Computed values

Q: What does RPBE + defect scattering theory give for O_i–V_Hf in Al3Hf [#139] (D022 structure) (remark: not checked against measurements)?
A: The Δρ0,avg/c in the dilute limit is 36.6 μΩ cm per at.%.

Task: estimate the RPBE + defect scattering theory result for N_i–V_Ag in Ag [#225].
Answer: dilute-limit defect resistivity per at.% 10.3 μΩ cm per at.%